{"compound": "Cr2O", "space_group": "#60", "system": "cell parameters taken from Cr2N", "method": "HSE06 hybrid DFT", "density of electronic states g(E) within roughly 0.4 eV on either side of the Fermi level [states/eV per atom]": 0.596}
{"compound": "Sr3PbCu2O6", "space_group": "P-1", "system": "P-1 order with 44% unlike pairs", "method": "HSE12s", "remark": "doubtful: this method may have relaxed the cell to another structure than the given one", "atomic volume [Å³ per atom]": 14.7}
{"compound": "zinc telluride", "method": "MACE-MPA-0 (machine-learned potential)", "polycrystalline shear modulus in the Voigt-Reuss-Hill approximation [GPa]": 20.50, "Young's modulus (Voigt–Reuss–Hill average) [GPa]": 53.57, "C11 [GPa]": 62.66, "C12 [GPa]": 37.95, "C44 [GPa]": 28.78, "Poisson's ratio (Voigt–Reuss–Hill average)": 0.307, "experimental value": "shear modulus 23.5 GPa, Young's modulus 61 GPa (literature aggregate value), C11 71.3 GPa (300 K), C12 40.78 GPa (cubic, single crystal, 298 K), C44 31.2 GPa (cubic), Poisson's ratio 0.3"}
{"compound": "ordered In0.4Al0.6As0.2P0.8", "space_group": "#160", "method": "PET-MAD-S 1.6 (machine-learned potential)", "polycrystalline shear modulus in the Voigt-Reuss-Hill approximation [GPa]": 37.05, "Young's modulus (Voigt–Reuss–Hill average) [GPa]": 94.60, "C11 [GPa]": 125.2, "C12 [GPa]": 45.79, "C13 [GPa]": 37.80, "C33 [GPa]": 142.1}
{"compound": "ordered Cd0.75Zn0.25S0.5Se0.5", "space_group": "#166", "method": "N12", "remark": "doubtful", "density of electronic states g(E) within roughly 0.2 eV on either side of the Fermi level [states/eV per atom]": 0.172}
{"compound": "ordered Cd0.6Zn0.4S0.2Se0.8", "space_group": "#160", "method": "MACE-MPA-0 (machine-learned potential)", "bulk modulus B0 [GPa]": 47}
{"compound": "ScAgTiSe4", "space_group": "#74", "method": "vdW-DF-cx", "remark": "doubtful: it includes the strain energy of another functional's geometry", "heat of formation [eV atom⁻¹]": -1.12}
{"compound": "C4H8N2O3", "space_group": "P21", "system": "at 3 GPa", "method": "HSE06+BSE", "binding energy of the first direct exciton [eV]": 2.667, "optical gap (lowest bright exciton) [eV]": 5.258, "589 nm refractive index with excitonic contributions included": 1.761}
{"compound": "YCu2Al3", "space_group": "P6/mmm", "method": "PET-OMat-S (machine-learned potential)", "C44 [GPa]": 74.27, "Poisson's ratio (Voigt–Reuss–Hill average)": 0.223, "polycrystalline longitudinal sound velocity [km/s]": 6.050, "vt (polycrystal) [km/s]": 3.610, "θD from the mean sound velocity [K]": 464.8}
{"compound": "NbNi", "space_group": "#51", "method": "DFT (PBEsol)", "heat of formation [eV atom⁻¹]": -0.16, "experimental value": "NbNi (phase not stated): formation enthalpy -45.2 kJ/mol"}
{"compound": "delafossite LaCuO2", "system": "-3% (11-20) biaxial strain", "method": "DFT (PBEsol)", "average electron effective mass [mₑ]": 0.64}
{"compound": "Cs2PdTeO6", "space_group": "#164", "method": "r2SCAN meta-GGA", "C33 [GPa]": 242.8, "C44 [GPa]": 3.30, "Poisson's ratio (Voigt–Reuss–Hill average)": 0.326}
{"compound": "TaCo2Al5", "space_group": "I4/mmm", "method": "r2SCAN meta-GGA", "cell length a [Å]": 3.893, "unit-cell edge length c [Å]": 14.24, "crystal density [g/cm³]": 6.675, "mean nearest-neighbour distance [Å]": 2.475}
{"compound": "GdCoPbSi2", "space_group": "#39", "system": "under 5 GPa", "method": "HSE06 hybrid DFT", "magnetic moment per atom [Bohr magnetons per atom]": 1.40}
{"compound": "PbCO3", "space_group": "Pmmn", "system": "at 4 GPa", "method": "revTPSS", "calculated minimum direct energy gap [eV]": 3.902, "experimental value": "PbCO3 (Pnma) at ambient pressure: band gap 4.4 eV"}
{"compound": "Cd6S2Se3Te", "space_group": "#6", "method": "DFT (PBEsol)", "heat of formation [eV atom⁻¹]": -0.53}
{"compound": "Ta2Ni5Pd5", "space_group": "#47", "method": "BEEF-vdW", "atomic volume [Å³ per atom]": 14.0}
{"compound": "KClF6", "space_group": "#166", "method": "HSE06 hybrid DFT", "remark": "doubtful", "harmonic average of the effective mass of holes over crystal directions [mₑ]": 4.572}
{"compound": "TiNbNi2Zn2", "space_group": "#164", "system": "+1.5% (0001) biaxial strain", "method": "r2SCAN meta-GGA", "density of electronic states g(E) within roughly 0.2 eV on either side of the Fermi level [states/eV per atom]": 0.479, "energy relative to the unstrained structure [meV per atom]": 6.179, "average in-plane stress (tensile positive) [GPa]": 5.176}
{"compound": "La3Li2Ga2", "space_group": "C2/m", "method": "r2SCAN meta-GGA", "crystal density [g/cm³]": 5.192, "mean nearest-neighbour distance [Å]": 2.912, "cell length a [Å]": 11.29, "b [Å]": 4.852, "unit-cell edge length c [Å]": 6.708, "conventional unit-cell parameter β [degrees]": 97.20}
{"compound": "Se3S2", "space_group": "#9", "method": "MS-PBEl", "harmonic average of the effective mass of holes over crystal directions [mₑ]": 1.490}
{"compound": "CaRuC", "space_group": "#129", "method": "HSEsol", "calculated Eg [eV]": 0.00}
{"compound": "Ga7P2As3Sb2", "space_group": "Cm", "system": "at 1 GPa", "method": "r2SCAN meta-GGA", "optical absorption threshold at 10 per micron [eV]": 2.130, "optical reflectance for 589 nm light [%]": 38.36, "RI at 589 nm": 4.207, "extinction coefficient at 589 nm": 0.434, "RI at 193 nm": 1.222, "extinction coefficient at 193 nm": 2.682}
{"compound": "Ba2Bi2O5", "space_group": "#14", "system": "uniaxially strained by +0.75% along [010]", "method": "DFT (PBEsol)", "harmonic average of the effective mass of holes over crystal directions [mₑ]": 1.355, "energy relative to the unstrained structure [meV per atom]": 0.251, "uniaxial tensile stress (negative in compression) [GPa]": 0.577}
{"compound": "AlIn3N4", "space_group": "Amm2", "method": "HSE06 hybrid DFT", "cell length a [Å]": 3.412, "b [Å]": 8.481, "unit-cell edge length c [Å]": 8.128, "crystal density [g/cm³]": 6.036, "mean nearest-neighbour distance [Å]": 2.015}
{"compound": "Rb2UBr6", "space_group": "#225", "method": "LDA+U", "magnetic moment per atom [Bohr magnetons per atom]": 0.22}
{"compound": "AuH4WNTe4", "space_group": "#82", "system": "cell parameters taken from AgH4WNTe4", "method": "HSE06+D3", "mean nearest-neighbour distance [Å]": 1.873, "mean distance between the gold site and the 6 closest atoms [Å]": 2.846}
{"compound": "Ba2Y2Si2O", "space_group": "I4/mmm", "method": "DFT (PBEsol)", "heat of formation [eV atom⁻¹]": -1.33}
{"compound": "TaW2Ru", "space_group": "Fm-3m", "method": "DFT (PBEsol)", "density of electronic states g(E) within roughly 0.2 eV on either side of the Fermi level [states/eV per atom]": 0.851, "average Fermi velocity [10⁵ m/s]": 3.858, "polycrystalline shear modulus in the Voigt-Reuss-Hill approximation [GPa]": 117.8, "Young's modulus (Voigt–Reuss–Hill average) [GPa]": 311.4, "C11 [GPa]": 437.1, "C12 [GPa]": 218.7}
{"compound": "ZnAl2GeO6", "space_group": "#164", "method": "HSE12s", "calculated Eg [eV]": 0.92}
{"compound": "ordered In0.6Ga0.4Sb0.8As0.2", "space_group": "#119", "method": "HSE06 hybrid DFT", "remark": "doubtful: it includes the strain energy of another functional's geometry", "heat of formation [eV atom⁻¹]": -0.25}
{"compound": "Li6Si", "space_group": "#166", "method": "RPA@r2SCAN", "heat of formation [eV atom⁻¹]": -0.15}